Computed values

Formula & Symmetry & Case & Functional & Remark & Result \\
\hline
Si$_{3}$N$_{4}$ on (001) silicon & - & Si atom (bonded to 3 Si at 2.35 to 2.41 Å; 2.1 Å from the defect's centre; 5.1 Å into the Si from the interface) at a Si vacancy (charge -1; spin moment 1 μB; 3.8 Å into the Si from the interface) in a stack & HSE06 ΔSCF & atoms' shifts narrowly missed their lab check; one small model of the interface; the mean of any spin-split line; atoms move off their sites; the frozen core made Si's shifts 12% too large in test molecules & ΔE$_{B}$(Si 2p) referenced to the mean E$_{B}$ inside the Si without the defect -0.94 eV \\
monoclinic zirconium dioxide & - & Ru-for-Zr substitution, charge +2, spin 1, about C1 symmetry, nucleus: O with 1 Ru at 1.84 Å and 2 Zr at 2.29 to 2.30 Å, 1.84 Å from the atom with the most spin & HSE06 hybrid DFT & the ground state is unsure & ¹⁷O A$_{iso}$ -10.6 MHz; anisotropic part b of the ¹⁷O hyperfine interaction (A∥ = a$_{iso}$ + 2b) -12.3 MHz; ¹⁷O quadrupolar coupling constant C$_{Q}$ -5.66 MHz; EFG asymmetry parameter η 0.23; atomic spin population (Voronoi partitioning) 0.195 electrons; s-orbital spin population in the atom's PAW sphere 0.004 electrons \\
reaction Rh(acac)(cod)* → Rh(cyclo[CH2CH2CHCHCH2CHCHCH])(acac)* + H* on Rh(211) precovered with 5.6 Al per nm² & - & 1.78 nm² cell, acac: acetylacetonate, cod: 1,5-cyclooctadiene & optB88-vdW//rev-vdW-DF2 & the same calculation in rev-vdW-DF2 missed its lab check on clean surfaces' barriers; it may split as it lands & activation barrier relative to the adsorbed reactant 1.51 eV \\
Cd_In-substituted γ-InSe (R3m) at an Cd fraction of 3.12% on the In site, 5.3×10²⁰ cm⁻³ & - & bulk vdW solid, neutral dopant array, site coordinated by 3 Se plus 1 In in the lower half of the layer (z), undoped-host lattice parameters from r2SCAN+rVV10, site point group 3m, SOC off & LAK on r2SCAN+rVV10 geometries & not checked against measurements; another form is close in energy, and other methods may prefer it & band velocity at the Fermi surface normalized to the undoped band's (corrected for the dopant array's band folding) 0.98; spectral weight retained by the unfolded band at E$_{F}$ 84 %; relative Cd weight in the band's Fermi-surface states 4.0 %; projection of the pristine host band onto the atom the dopant replaces, at the Fermi surface 0.9 % \\
amorphous InGaZnO_x (In/Ga/Zn molar ratio 2/1/3) & - & O atom (bonded to 1 In and 2 Zn; to 1 In and 3 Zn without the defect; 1.97 Å from the defect) at interstitial H (charge -1; as a hydroxyl; nearest metals Zn at 2.5 Å, In at 2.7 Å, Zn at 2.7 Å, Zn at 2.8 Å and In at 3.1 Å) & r2SCAN meta-GGA & such values missed their lab check; a learned potential made the glass; metals trap two of the electrons, and in HSE06 such forms are almost never as stable as charge +1; includes a lasting rearrangement of the glass & oxygen-17 quadrupolar coupling C_Q 3.67 MHz; EFG asymmetry parameter η 0.17 \\
GaAs (F-43m) at 6.25% Sc occupancy of the Ga site (1.4×10²¹ Sc atoms per cm³) & - & non-SOC calculation, ordered array of neutral impurities, host at its undoped r2SCAN lattice constants & LAK on r2SCAN geometries & the same calculation in HSE06 missed its lab check & computed doped-minus-undoped band gap difference using the host-like band edges 0.269 eV \\
zinc-blende SiGe & F-43m & Co on Si's site, an ordered alloy, charge -2, spin 3/2, about Td symmetry, nucleus: Ge with 4 Si at 2.39 to 2.41 Å, 6.05 Å from the atom with the most spin, mean of 12 alike & DD-PBE0 on HSE06 geometries & the isotropic part lacks core polarization & a$_{iso}$(⁷³Ge) -2.71 MHz; uniaxial part (A∥ − A$_{iso}$)/2 of the Ge-73 hyperfine tensor -0.27 MHz \\
Mg/Nb(110), single adatom at a close-packed step & - & - & DFT (PBEsol) & the same calculation in r2SCAN+rVV10 missed its lab check on metal adatoms & adsorption energy at the base of the step, with respect to an isolated atom (negative means binding) -2.472 eV \\
silicon carbide (SiC) & P6$_{3}$mc & N_i at the C core of the vacancy-type Frank partial, 4H polytype, b = 1/4[0001], line direction ⟨11-20⟩, fault plane (0001), lowest-energy core found, one defect every 12.3 Å along the line & r2SCAN meta-GGA & - & shortest interatomic distance from N in the bulk crystal (charge state 0) 1.38 Å; Löwdin charge of N in the bulk, charge state 0 -0.73 e; Hirshfeld μ(N), bulk site, charge state 0 0.10 μB; ΔV$_{rel}$ (bulk, q = 0) 11.4 Å3 \\
w-aluminum nitride & - & Cr-for-Al substitution, neutral charge state, spin moment 3 μ$_{B}$, defect density 1×10²⁰ cm⁻³, orientationally averaged & r2SCAN + T-matrix and Boltzmann transport & this method missed its lab check; leaves out scattering by the defect's spin or reorientation & lattice thermal conductivity suppression (1 − κ$_{L}$/κ$_{L}$,0) at 300 K 58 %; 1/κ$_{defective}$ − 1/κ$_{pristine}$ at 300 K 4.0 m K/kW \\
the reaction BHOC(CF3)(CHC(CF3)(O))* → BOC(CF3)(CHC(CF3)(O))* + H* on Ir(100) & - & - & rev-vdW-DF2 & not checked against measurements & ΔE of reaction with adsorbates at infinite separation -0.85 eV \\
amorphous In-Ga-Zn oxide (In:Ga:Zn = 2:1:1) & - & In atom (bonded to 6 O; 3.67 Å from the defect) at an O vacancy (charge 0; the missing O was bonded to 1 In and 2 Ga; nearest metals In at 1.6 Å, Ga at 1.7 Å, Ga at 2.2 Å, Zn at 3.4 Å and Zn at 3.5 Å) & HSE06 on r2SCAN geometries & such values missed their lab check, which had only other elements; a learned potential made the glass & ¹¹⁵In C_Q 121 MHz \\
rutile TiO$_{2}$ with 1 Ti replaced by La and 1 interstitial lithium in a supercell of 16 formula units & - & energetically most favorable arrangement found, stress-free (P1), referred to the ideal rutile cell with a ≤ b & PBEsol on r2SCAN+rVV10 geometries & not checked against measurements; the rutile cell is partly reconstructed; the rutile cell can't hold a distortion that may lower it & a-axis Born effective charge averaged over the Ti atoms 5.65 e; average Ti Born charge Z* parallel to b 5.75 e; ⟨Z*$_{cc}$⟩ of Ti 7.08 e; a-axis Born effective charge averaged over the La atoms 4.31 e; average La Born charge Z* parallel to b 4.44 e; ⟨Z*$_{cc}$⟩ of La 5.23 e \\
MgZnO2 (Pmc21) with Ce on 12.5% of the Zn sites (2.6×10²¹ cm⁻³) & - & ordered alloy, periodic array of neutral dopants, at the undoped r2SCAN lattice, no spin-orbit coupling & LAK on r2SCAN geometries & not checked against measurements & mean energy of the lowest majority-spin Ce f level in the conduction band (above the valence band edge) 3.70 eV; bottom of the lowest majority-spin Ce f level in the conduction band (above the valence band edge) 3.66 eV; top of the lowest majority-spin Ce f level in the conduction band (above the valence band edge) 3.75 eV; filling of the lowest majority-spin Ce f level in the conduction band 100 %; share on Ce of the lowest majority-spin Ce f level in the conduction band 97 % \\
transition state of the gas-phase protolysis Ni(Me-amd)2 + N2H4 → Ni(Me-amd)(NH2NH) + HMe-amd & - & singlet path; HMe-amd: N,N'-dimethylacetamidine, Me-amd: N,N'-dimethylacetamidinate & ωB97X-D3(BJ) & - & magnitude of the imaginary vibrational frequency 972 cm^-1; Σq_Hirshfeld (atoms of reactant 1) 0.00 e \\
gas-phase Cl$_{2}$ activation by MoCl$_{4}$ through oxidative addition to yield MoCl$_{6}$ & - & - & ωB97X-D3(BJ) & - & transition-state entropy relative to the separated reactants at 298 K and 1 bar for the triplet pathway -149.8 J/(mol K); ZPE correction to ΔH‡ (triplet surface, relative to separated reactants) 2.5 kJ mol⁻¹ \\